SevenNet-0 (machine-learned potential) predicts that the (11-20) surface of Hf3ZrN3 in R3m (8.0 Å film) has an E_surf of 1.61 J/m².